ZrCoBi (space group F-43m, cubic) was studied in WC, where its computed band gap Eg equals 1.0 eV. Within GGA-PBEsol, BaSrZr2O6 (space group Fm-3m, cubic) is found to have a computed band gap Eg of 3.2 eV.